Simulation summary

| compound | case | method | shortest interfacial C-Ru bond, adsorbate C to substrate Ru [Å] |
|---|---|---|---|
| 3-hexyne adsorbed on Ru(0001), with a quarter layer of O in hcp hollows (2×2) | molecular adsorbate, areal density 0.99 nm⁻² | rev-vdW-DF2 | 2.07 |